Calculations on cubic antiperovskite OSiSr3 with MACE-MPA-0 (machine-learned potential) (remark: without LO-TO splitting) yield a highest optical phonon frequency at Γ of 250 1/cm.
Calculations on tetragonal Ta4VWMn2 intermetallic [P4/mmm, no. 123] (biaxially strained by +3% in the (001) plane) with GAM yield a V/N of 15.9 Å³/atom.
Calculations on tetragonal PbCoS2 (lead cobalt sulfide) [P4/nmm, no. 129] (antiferromagnetic order between adjacent (110) planes) with DFT-r2SCAN yield a calculated band gap of 0.00 eV.
Calculations on B2 CoSi (antiferromagnetic order between adjacent (110) planes) with DFT-PBEsol yield a mean density of states in a window of roughly ±0.4 eV centred on EF of 0.830 states/eV per atom, a largest local spin magnetic moment μ_spin of 0.000 μB and an energy relative to the ferromagnetically initialized state of 7.57 meV per Co atom.
Calculations on ZrCoSi [Pnma] (-1.2% biaxial strain in the (010) plane) with SevenNet-0 (machine-learned potential) yield a ΔE vs. the undeformed cell of 2.363 meV per atom and a half-trace of the in-plane stress tensor (compression negative) of -2.142 GPa.
Calculations on NbNiPt [Pma2] (on the lattice of NbCuNi) with DFT-PBEsol yield a mean density of states in a window of roughly ±0.4 eV centred on EF of 1.084 states/eV per atom.
With DFT-HSE06, we obtain for monoclinic TaWCr2C4 (tantalum tungsten chromium carbide) [C2/m, no. 12] (cell parameters taken from TaWV2C4) a mean density of states in a window of roughly ±0.2 eV centred on EF of 0.194 states/eV per atom, a spin polarisation in the vicinity of the Fermi level of -35.61 % and a largest local spin magnetic moment μ_spin of 2.479 μB.
Calculations on orthorhombic CSe2 [Cmce, no. 64] with DD-r²SCANH yield a calculated lowest direct band-gap energy E_dir of 3.590 eV.
Calculations on monoclinic Ag5Cu3 intermetallic [P2/m, no. 10] (ε_biax = +1.6% in the (001) plane, all other strains zero) with r²SCAN+SOC yield a calculated band gap of 0.00 eV.
With DFT-PBEsol, we obtain for monoclinic Pb3S4Se2Sn3 [C2/m, no. 12] a ΔEf of -0.49 eV per atom.
Calculations on orthorhombic AlLu2TaO7 (aluminum lutetium tantalum oxide) [Cmcm, no. 63] with MACE-MPA-0 (machine-learned potential) yield a ΔEf of -3.16 eV per atom.
Calculations on tetragonal La2CoIn8 intermetallic [P4/mmm, no. 123] with DFT-r2SCAN yield a ρ_calc of 7.652 g/cm^3, an average distance from each atom to its closest neighbor of 3.049 Å, a unit-cell edge length a of 4.679 Å, a c-axis lattice parameter of 12.44 Å and a mean bond length between the Co site and its 8 nearest neighbours of 2.738 Å.